First-principles data

With r²SCAN, we obtain for tetragonal Sc2MgZrC (P4/mmm) a number of 3d electrons per scandium atom in filled states of 1.8, a centre of gravity of the occupied Sc 3d states with respect to the Fermi energy of -1.34 eV, a number of 4d electrons per zirconium atom in filled states of 3.2, a centre of gravity of the occupied Zr 4d states with respect to the Fermi energy of -1.40 eV, a number of 2p electrons per carbon atom in filled states of 3.5 and a centre of gravity of the occupied C 2p states with respect to the Fermi energy of -2.57 eV.

With r2SCAN+U, we obtain for monoclinic CuHF3 (P21/c) a mean atomic volume of 10 Å^3/atom.

Calculations on monoclinic NbVAu (Cm) with r²SCAN yield an E_f of -0.1 eV atom⁻¹.

With r²SCAN, we obtain for orthorhombic PdPtGe2 (Pmn21) a computed band-gap energy (incl. SOC) of 0.00 eV.

Calculations on monoclinic La3Tc2O10 (C2/m) with HSE06 yield a maximum absolute local magnetic moment on Tc (atomic-sphere integration) of 0.22 μ_B.

Calculations on alpha-FeP4 (P21/c) with r²SCAN yield an electron effective mass mn* (density of states) of 1.3 m0, an effective conduction band density of states (300 K) of 3.7e+19 per cm³, an energy separation to the next conduction band of 0.00 eV, an effective mass of a hole (m*h) of 1.3 m0, a density of states effective mass of holes of 2.1 m0 and a Nv at room temperature of 7.8e+19 per cm³.

Calculations on Rb2Hg2PdBr8 (C2/m) with r2SCAN+rVV10 yield a Rb-site Vzz of -2.20 ×10²¹ V/m², a quadrupole asymmetry parameter for rubidium of 0.27, a Rb quadrupolar coupling constant CQ (absolute value) of 7.11 MHz and a frequency of the uppermost Rb NQR line of 3.60 MHz.

Calculations on TiNb3In (C2/m) with r²SCAN yield a reflectivity (450 nm) of 53 %, a reflectivity (550 nm) of 58 %, a reflectivity (633 nm) of 59 % and a reflectivity (650 nm) of 59 %.

Calculations on Rb3VTe2Se2 (Fmm2) with r2SCAN+rVV10 shifted to the HSE06 gap yield a computed offset of the absorption onset above the band gap of 0.03 eV, a direct absorption onset at α = 10 μm⁻¹ of 2.14 eV, a direct absorption coefficient at 589 nm of 8.7 per μm and an ideal solar cell efficiency for a 0.5 μm thick absorber with direct absorption only of 27.4 %.

With r²SCAN, we obtain for orthorhombic Ca2AlGe (Amm2) a bulk modulus K of 46 GPa.

With r²SCAN, we obtain for cubic Ti3ZnN (Pm-3m) a CIE 1976 lightness of 78, a CIE a* of 0.00, a b* coordinate in CIELAB colour space of -3 and a colour coordinate C* (CIELAB) of 3.

With r²SCAN, we obtain for tetragonal Th3Ge2 (P4/mbm) a plasma energy of 2.89 eV, a vF,rms of 3.22 ×10⁵ m/s, a ρ0 × λ of 21.1 ×10⁻¹⁶ Ω m², a minimum plasma energy ħω_p of 2.65 eV, a maximum plasma frequency of 3.01 eV and a resistivity × MFP along the best axis of 19.9 ×10⁻¹⁶ Ω m².